First-principles data

According to DFT (r2SCAN), the (102) surface of MnCuSr2O3S (P4/nmm) (outermost layer O, subsurface Mn (out of SrMnO), SrO (out of SrMnO) and Cu) has an O surface-atom displacement along the outward normal, referenced to the slab center of 0.04 Å.
At the r2SCAN+rVV10 with HSE06 band edges level, the point defect Sn_Bi in orthorhombic BiSbSe3 (in the growth that favours it most) (remark: further charges may be stable) shows a ΔH_f (E_F = E_VBM + E_g/2) of 0.38 eV.
According to r2SCAN with HSE06 band edges, Bi6SeO12 (R-3) has a p-type pinning energy E_pin(p) − E_VBM of 1.11 eV.
At the hybrid DFT (HSE06) level, the (110) surface of Mg2AsN3 (Cmc21) (outermost layer N, subsurface MgAsN, from the bulk band edges) shows a valence band maximum below the vacuum level of 6.43 eV.